At the r2SCAN on HSE06 geometries level, C on O's site next to La on Al's site in alpha-Al2O3 in R-3c (charge +1, spin 1/2, about C1 symmetry, nucleus: Al with 5 O at 1.83 to 1.98 Å and 1 C at 2.26 Å, 2.26 Å from the atom with the most spin) (remark: this charge is never the stable one) shows a quadrupole coupling constant C$_Q$(²⁷Al) of -2.80 MHz and a net unpaired spin inside the atomic Voronoi polyhedron of 0.056 electrons. At the DD-PBE0 on HSE06 geometries level, a magnesium substitutional on aluminum adjacent to a lithium substitutional on aluminum in AlN (charge 0, spin 3/2, about Cs symmetry, nucleus: Al with 4 N at 1.87 to 1.89 Å, 3.74 Å from the atom with the most spin, mean of 2 alike) shows a quadrupole coupling constant C$_Q$(²⁷Al) of 4.04 MHz and a net unpaired spin inside the atomic Voronoi polyhedron of -0.002 electrons.